Calculated properties

* Cs4GaAlSb4 (Pnma): r2SCAN volume 43.8 Å³ per atom
* Mn5Fe2H13 (R3m), double counting: fixed, bands: r2scan, kelvin: 600: r2SCAN+DMFT at 600 K with a fixed double counting resistivity's change with a tenth of the assumed scattering rate 0.00 %, paramagnet's power factor at 600 K by DMFT 14.0 μW/(cm K²), paramagnet's electronic thermal conductivity at 600 K by DMFT 1.3 W/(m K)
* Rb2ErCl5 (Pnma): r2SCAN+rVV10 formation energy -2.56 eV per atom
* Ag2SiS3 (Cmc2_1): r2SCAN density 4.42 g/cm³, energy above competing phases 12 meV/atom, cohesive energy 3.67 eV/atom [experiment: Ag2SiS3 (monoclinic, P21/c): density 4.3988 g/cm³ (calculated from X-ray cell)]
* ZnAl2Te4 (I-42m), (001) slab: r2SCAN (remark: may be polar) surface energy 0.55 J/m²
* 6H-SiC (P63mc): Boltzmann equation in r2SCAN share of the lattice thermal conductivity that is tunnelling between modes at 300 K by the Boltzmann equation in r2SCAN 0.20 %, ratio of the lattice thermal conductivity in r2SCAN at 300 K in the best direction to that in the worst 1.6, lattice thermal conductivity in r2SCAN at 300 K in the worst direction 267.18 W/(m K), mean width of the phonons, as a share of their frequency, in r2SCAN at 300 K 0.1 %, mean lattice thermal conductivity at 300 K by the Boltzmann equation in r2SCAN 369.51 W/(m K) [experiment: thermal conductivity 4.9 W/(cm K) (6H, 300 K)]
* Li2MgSe2 (P3m1): r2SCAN+rVV10 formation energy -1.40 eV per atom
* RaSiO3 (P-1): r2SCAN density 5.91 g/cm³, energy above competing phases 30 meV/atom, cohesive energy 6.07 eV/atom